Computed values

Task: estimate the r2SCAN result for CsRb(SeH)2 (space group I4/m).
Answer: r²SCAN bandgap excluding SOC 3.48 eV

Q: What does r2SCAN give for CsBa2PaS5 (space group Immm)?
A: The r²SCAN bandgap excluding SOC is 1.86 eV.